First-principles data

With RPBE, we obtain for H impurity at the Σ27 (115)/[11̄0] symmetric tilt grain boundary in fcc Cu (1.0 at/nm² of solute) (remark: the same calculation in r2SCAN missed its lab check; may depend on the cell's size) a segregation energy from its most stable site in bulk Cu (negative if bound) (most stable site) of -0.10 eV.